Q: What does PBEsol interface line-up with HSE06 oxide band edges give for the MOS structure with WC gate, 2.1 nm HfO2 dielectric and 0.5 nm SiO2 interlayer (1 Sc in the capping plane, 3 C in the O plane)?
A: The effective work function is 4.73 eV.

Q: What does VASP (HSE06 on PBE+U geometries) give for Ca in Ga31In5N36?
A: The level above the valence edge is 0.6945 eV, the log10 of the hole capture coefficient is -5.71 cm³/s, the DLTS peak temperature is 300 K and the luminescence energy is 1.54 eV.

Q: What does r2SCAN+rVV10 give for Gd2GeI2 (P-3m1, No. 164)?
A: The exfoliation energy is 13.3 meV/Å².

Q: What does DFT (r2SCAN) give for Li2PtSb (F-43m, No. 216)?
A: The net moment is 0.00 μB per atom.